[transition-state theory with Eckart tunneling on CCSD(T)//ωB97X-D3(BJ)] the gas-phase ligand exchange SiHCl3 + BH3 → SiH2Cl2 + BH2Cl (remark: not checked against measurements): log10 of the bimolecular rate constant in cm³/(molecule·s) at 100 °C (high-pressure limit) = -22.6, log10 of the bimolecular rate constant in cm³/(molecule·s) at 200 °C (high-pressure limit) = -20.6, log10 of the bimolecular rate constant in cm³/(molecule·s) at 300 °C (high-pressure limit) = -19.3, log10 of the bimolecular rate constant in cm³/(molecule·s) at 400 °C (high-pressure limit) = -18.3